| formula | symmetry | case | theory | result |
|---|---|---|---|---|
| CuMoF4 | I41md | - | a study of an altermagnet's splitting in HSE06 (with r2SCAN+U's k-mesh correction) | average altermagnetic spin splitting (HSE06) 0.012 eV |
| sodium superoxide | Immm | - | r2SCAN+rVV10 | calculated band gap 0.00 eV |
| Cs2WO3Te | C2/m | - | PBEsol | formation energy per atom -1.77 eV atom⁻¹ |
| YNiC | P42/mmc | - | r²SCAN | average volume per atom 15.1 Å^3/atom |
| Na2TlSbTe4 | I-42m | - | r2SCAN+rVV10 | net magnetic moment μ 0.00 Bohr magnetons per atom |
| Sr(OH)Cl·H2O | Cm | - | r²SCAN | average volume per atom 14.7 Å^3/atom |
| Sr2CrRuO6 | Cmc21 | transition: Curie | r2SCAN linear response, Monte Carlo | T_C from linear-response J_ij 642 K |
| Sr2LuGaO5 | Ima2 | - | PBEsol | average volume per atom 14.8 Å^3/atom |